DFT results

MS1 predicts that ordered ScIn0.8Ga0.2 (P4/mmm, tetragonal) (remark: doubtful: it includes the strain energy of another functional's geometry) has an enthalpy of formation of -0.5 eV/atom.
r2SCAN+D3(BJ)-ATM gives a sheet of NbSe2Br2 (C2/m) (1 layer) an average electron effective mass of 0.94 m0.